First-principles data

the tetragonal CaPd$_{4}$Sb$_{2}$(211) surface [P4$_{2}$/mnm] (slab: large) was studied in the study of adsorption in BEEF-vdW (on RPBE's structures), where its spread of the adsorption energy of O over BEEF-vdW's ensemble equals 0.27 eV.
the tetragonal Al$_{4}$Ru(101) surface [P$\bar{4}$2$_{1}$c] (slab: large) was studied in the study of adsorption in BEEF-vdW (on RPBE's structures), where its spread of the adsorption energy of O over BEEF-vdW's ensemble equals 0.45 eV.
the orthorhombic In$_{3}$Pd$_{12}$Ta(010) surface [Cmmm] (slab: large) was studied in the study of adsorption in BEEF-vdW (on RPBE's structures), where its spread of the adsorption energy of O over BEEF-vdW's ensemble equals 0.25 eV.
Within the study of adsorption in BEEF-vdW (on RPBE's structures), the cubic B$_{6}$Co$_{21}$Mn$_{2}$(111) surface [Fm$\bar{3}$m] is found to have a spread of the adsorption energy of O over BEEF-vdW's ensemble of 0.21 eV.
Within the study of adsorption in BEEF-vdW (on RPBE's structures), the (100) surface of ScRhSb [F-43m] is found to have a spread of the adsorption energy of O over BEEF-vdW's ensemble of 0.19 eV.
Within the study of adsorption in BEEF-vdW (on RPBE's structures), the hexagonal AgLuSn(11$\bar{2}$1) surface [P$\bar{6}$2m] is found to have a spread of the adsorption energy of O over BEEF-vdW's ensemble of 0.41 eV, a spread of the adsorption energy of OOH over BEEF-vdW's ensemble of 0.34 eV and a spread of the adsorption energy of O less that of OOH over BEEF-vdW's ensemble of 0.23 eV.
the rhombohedral CaN$_{2}$Nb(10$\bar{1}$4) surface [R$\bar{3}$m] was studied in the study of adsorption in BEEF-vdW (on RPBE's structures), where its spread of the adsorption energy of O over BEEF-vdW's ensemble equals 0.33 eV.
Within the study of adsorption in BEEF-vdW (on RPBE's structures), the orthorhombic NSc$_{4}$Si$_{2}$(111) surface [Pbam] (slab: large) is found to have a spread of the adsorption energy of O over BEEF-vdW's ensemble of 0.47 eV.
the orthorhombic Ir$_{2}$Ni(110) surface [Immm] was studied in the study of adsorption in BEEF-vdW (on RPBE's structures), where its spread of the adsorption energy of O over BEEF-vdW's ensemble equals 0.15 eV, its spread of the adsorption energy of CO over BEEF-vdW's ensemble equals 0.14 eV and its spread of the adsorption energy of O less that of CO over BEEF-vdW's ensemble equals 0.22 eV.
Within the study of adsorption in BEEF-vdW (on RPBE's structures), the hexagonal GeTi$_{2}$(0001) surface [P$\bar{6}$2m] (slab: large) is found to have a spread of the adsorption energy of O over BEEF-vdW's ensemble of 0.29 eV.
the orthorhombic HfN$_{5}$Sc$_{4}$(010) surface [Immm] was studied in the study of adsorption in BEEF-vdW (on RPBE's structures), where its spread of the adsorption energy of O over BEEF-vdW's ensemble equals 0.47 eV.
the ullmannite-type PdSbTe(100) surface (slab: large) was studied in the study of adsorption in BEEF-vdW (on RPBE's structures), where its spread of the adsorption energy of O over BEEF-vdW's ensemble equals 0.25 eV, its spread of the adsorption energy of CO over BEEF-vdW's ensemble equals 0.14 eV and its spread of the adsorption energy of O less that of CO over BEEF-vdW's ensemble equals 0.21 eV.
Within the study of adsorption in BEEF-vdW (on RPBE's structures), the (110) surface of ScRh2Cd [Fm-3m] is found to have a spread of the adsorption energy of O over BEEF-vdW's ensemble of 0.28 eV.
Within the study of adsorption in BEEF-vdW (on RPBE's structures), the tetragonal GeMn$_{2}$Ni$_{5}$(112) surface [P4/mmm] is found to have a spread of the adsorption energy of O over BEEF-vdW's ensemble of 0.23 eV.
the monoclinic Cu$_{6}$Ga$_{3}$Zn(010) surface [P2$_{1}$/m] (slab: large) was studied in the study of adsorption in BEEF-vdW (on RPBE's structures), where its spread of the adsorption energy of O over BEEF-vdW's ensemble equals 0.29 eV, its spread of the adsorption energy of S over BEEF-vdW's ensemble equals 0.16 eV and its spread of the adsorption energy of O less that of S over BEEF-vdW's ensemble equals 0.28 eV.
The (001) surface of TiTa3B4 [Pmm2] was studied in the study of adsorption in BEEF-vdW (on RPBE's structures), where its spread of the adsorption energy of O over BEEF-vdW's ensemble equals 0.21 eV.
the phi-AgIn$_{2}$(110) surface [I4/mcm] was studied in the study of adsorption in BEEF-vdW (on RPBE's structures), where its spread of the adsorption energy of O over BEEF-vdW's ensemble equals 0.33 eV, its spread of the adsorption energy of OOH over BEEF-vdW's ensemble equals 0.28 eV and its spread of the adsorption energy of O less that of OOH over BEEF-vdW's ensemble equals 0.19 eV.
A (100) slab of hafnium lead nitride Hf3PbN [No. 221] (slab: large) was studied in the study of adsorption in BEEF-vdW (on RPBE's structures), where its spread of the adsorption energy of O over BEEF-vdW's ensemble equals 0.34 eV.
the CsCl-type CoFe(110) surface (slab: large) was studied in the study of adsorption in BEEF-vdW (on RPBE's structures), where its spread of the adsorption energy of O over BEEF-vdW's ensemble equals 0.22 eV.
the C54 titanium disilicide(111) surface [Fddd] was studied in the study of adsorption in BEEF-vdW (on RPBE's structures), where its spread of the adsorption energy of O over BEEF-vdW's ensemble equals 0.23 eV.
Within the study of adsorption in BEEF-vdW (on RPBE's structures), the beta-zirconium monosilicide(111) surface (slab: large) is found to have a spread of the adsorption energy of O over BEEF-vdW's ensemble of 0.28 eV, a spread of the adsorption energy of OH over BEEF-vdW's ensemble of 0.23 eV and a spread of the adsorption energy of O less that of OH over BEEF-vdW's ensemble of 0.16 eV.
the γ-zirconium monohydride(101) surface was studied in the study of adsorption in BEEF-vdW (on RPBE's structures), where its spread of the adsorption energy of O over BEEF-vdW's ensemble equals 0.30 eV.
the rhombohedral N$_{2}$Ti$_{3}$(11$\bar{2}$3) surface [R$\bar{3}$c] was studied in the study of adsorption in BEEF-vdW (on RPBE's structures), where its spread of the adsorption energy of O over BEEF-vdW's ensemble equals 0.31 eV.
Within the study of adsorption in BEEF-vdW (on RPBE's structures), the tetragonal Al$_{3}$Fe$_{2}$(001) surface [I4/mmm] is found to have a spread of the adsorption energy of O over BEEF-vdW's ensemble of 0.33 eV, a spread of the adsorption energy of N over BEEF-vdW's ensemble of 0.28 eV and a spread of the adsorption energy of N less that of O over BEEF-vdW's ensemble of 0.28 eV.